- spinel CuIr2S4, crystal structure from r2SCAN: r2SCAN + Boltzmann transport with a constant relaxation time (remark: this method missed its lab check on Hall coefficients for a constant mean free path; the mean Hall coefficient's sign depends on the scattering that is assumed) low-field Hall coefficient R_0 at T = 295 K -0.570 ×10⁻¹⁰ m³/C
- Ge (Fd-3m) with Sb on 0.781% of the Ge sites (3.4×10²⁰ cm⁻³), periodic array of neutral dopants, at the undoped r2SCAN lattice, no spin-orbit coupling, conduction band edge taken at L: HSE06 on r2SCAN geometries (remark: not checked against measurements) band velocity renormalization v/v_undoped at the Fermi surface (corrected for Brillouin-zone folding) 1, Fermi-surface spectral weight of the unfolded band 99 %, relative Sb weight in the band's Fermi-surface states 2.1 %, Fermi-surface band character from the original atom on the dopant site, before substitution 0.8 %